First-principles data

r2SCAN molecular dynamics predicts that the recoil ejection of H from the surface of H-terminated Si(110) (one H per surface Si) after addition of 3.2 HCl per nm² (H atom 0.97 Å below the topmost atom, with 1 H-Si bond to the surface, recoil along the outward surface normal, 1.25 nm² cell, 0 K) (remark: this method missed its lab check on differences between elements' cohesive energies; from the kinematics of one elastic head-on hit from behind, so not a sputtering threshold) has a minimum He ion energy needed to transfer the threshold recoil energy of 6.32 eV, a minimum Ne ion energy needed to transfer the threshold recoil energy of 22.4 eV, a minimum Ar ion energy needed to transfer the threshold recoil energy of 42.3 eV, a minimum Kr ion energy needed to transfer the threshold recoil energy of 86.4 eV, a minimum Xe ion energy needed to transfer the threshold recoil energy of 134 eV and a knock-on threshold (incident electron energy) of 1.86 keV.

r2SCAN molecular dynamics predicts that the recoil ejection of F from the surface of HF-modified H:Si0.5Ge0.5(100)-(2×1) (3.3 added HF/nm², originally one H per dimer atom) (outermost F coordinated to 1 Si of the surface, kicked straight out along the normal, lateral cell area 1.22 nm², 0 K) (remark: not checked against measurements; from the kinematics of one elastic head-on hit from behind, so not a sputtering threshold) has a minimum He ion energy needed to transfer the threshold recoil energy of 14.2 eV, a minimum Ne ion energy needed to transfer the threshold recoil energy of 8.18 eV, a minimum Ar ion energy needed to transfer the threshold recoil energy of 9.35 eV, a minimum Kr ion energy needed to transfer the threshold recoil energy of 13.6 eV, a minimum Xe ion energy needed to transfer the threshold recoil energy of 18.5 eV and a knock-on threshold (incident electron energy) of 66.4 keV.